Computed values

DFT (PBEsol) run on In2CrTeO8 (#65) finished: lowest q = 0 optical phonon frequency ν_opt (minus sign if imaginary) = 89.30 cm⁻¹